At the GGA-PBEsol level, a neutral interstitial fluorine atom (Fᵢ) in ZnGaInO₄ (R3m, No. 160) (cell size N_atoms = 28) shows a net spin moment of the cell of 1 μB and a largest spin moment on one atom of 0.130 μB.
According to PBEsol+D3(BJ), a neutral missing zinc atom (V_Zn) in Cd₃ZnS₄ (P-43m, No. 215) (cell size N_atoms = 32) (remark: doubtful: the moment doesn't fit the electron count, so bands are partly filled on this k-mesh) has a net spin moment of the cell of 0.840 μB and a largest spin moment on one atom of 0.068 μB.
At the GGA-PBEsol level, a bromine atom occupying a sulfur lattice site (Br_S) in shandite-type Sn₂Co₃S₂ (1 in every 8 substituted) shows a net spin moment of the cell of 5 μB and a largest spin moment on one atom of 0.558 μB.
At the GGA-PBEsol level, a zinc atom occupying a gallium lattice site (Zn_Ga) in beta-GaInO₃ (Zn doping level: 12.5%) shows a net spin moment of the cell of 1 μB and a largest spin moment on one atom of 0.160 μB.
At the GGA-PBEsol level, a neutral Mn vacancy in Cs2MnF6 (Fm-3m) (36-atom cell) shows a net spin moment of the cell of 13 μB and a largest spin moment on one atom of 2.691 μB.
According to PBEsol+U, a bismuth atom occupying a tungsten lattice site (Bi_W) in 2H-WSe₂ (1 in every 8 substituted) (remark: doubtful) has a net spin moment of the cell of 0.002 μB and a largest spin moment on one atom of 0.000 μB.
At the r²SCAN+D3(BJ)-ATM level, Al substituting for Sn in ilmenite-type MgSnO3 (R-3) (25% Al) shows a net spin moment of the cell of 1 μB and a largest spin moment on one atom of 0.172 μB.
According to GGA-PBEsol, a neutral missing germanium atom (V_Ge) in GeSi₁₁ (P3m1, No. 156) (cell size N_atoms = 48) (remark: doubtful) has a net spin moment of the cell of 0.217 μB and a largest spin moment on one atom of 0.033 μB.